Computed values

The reaction O-H* + Hf(OiPr)4 → O-Hf(OiPr)3* + iPrOH (Hf(OiPr)4 = tetraisopropoxohafnium) at a full inhibitor layer of bis(dimethylamino)dimethylsilane (bound by SiMe2(NMe2)2 + H* → SiC4H12N* + C2H7N; 1.7 per nm²) on amorphous HfO2 with 6.7 OH per nm² (1.19 nm² cell) was studied in r2SCAN+rVV10 (remark: a surface atom is drawn up, over an unknown barrier; one patch of a glass that a learned potential made), where its Bader charge of the reacting H atom at the transition state equals 0.62 e and its Bader charge of the reacting Hf atom at the transition state equals 2.69 e.